Computed values

## GaCoLu2O6 in P21/c
r²SCAN+U results
density: 9.27 g/cm³
energy above competing phases: 27 meV/atom

## Ti6O3Te4I2 in Immm
r²SCAN+D4 results
density: 5.24 g/cm³
energy above competing phases: 20 meV/atom
states at Fermi level: 0.11 per eV per atom

## K2SrO4 in I-42d
r2SCAN meta-GGA results
density: 3.01 g/cm³
energy above competing phases: 81 meV/atom
cohesive energy: 3.64 eV/atom

## orthorhombic dicalcium silicide
LAK results
density: 2.19 g/cm³
energy above competing phases: 19 meV/atom
measured: density = 2.12 g/cm³ (X-ray density)

## Rb2N3Br in P4/mbm
r²SCAN+rVV10 results
density: 3.50 g/cm³
energy above competing phases: -7 meV/atom
cohesive energy: 3.75 eV/atom

## Lu2TlAsS2 in P-3m1
rev-vdW-DF2 results
density: 7.93 g/cm³
energy above competing phases: 7 meV/atom

## stannite CoCu2SiS4
r2SCAN meta-GGA results
density: 4.04 g/cm³
energy above competing phases: -14 meV/atom
cohesive energy: 4.19 eV/atom
measured: density = 3.96 g/cm³ (tetragonal, calculated from X-ray cell)

## Co3Pa3Sb4 in I-43d
r²SCAN+rVV10 results
density: 11.27 g/cm³
energy above competing phases: -192 meV/atom
cohesive energy: 5.36 eV/atom